Simulation summary

When orthorhombic Ti3Sn is calculated with HSE06 hybrid DFT, the density of states N(E) averaged over approximately E_F ± 0.4 eV is 0.669 states/eV per atom.
We ran HSE06 hybrid DFT on Mg2Al3InO8 in No. 8 and found that its lowest Γ-point phonon frequency excluding acoustic modes (imaginary reported as negative) is 44.66 cm-1.